{"formula": "diamond cubic silicon", "sg": "Fd-3m, no. 227", "case": "C_{Si}-C_{i} complex, charge -1, spin 1/2, about C2v symmetry, nucleus: Si with 1 C at 1.89 Å and 3 Si at 2.35 to 2.42 Å, 1.89 Å from the atom with the most spin, mean of 2 alike", "xc": "DD-PBE0 on HSE06 geometries", "local spin population from Voronoi analysis [electrons]": 0.012}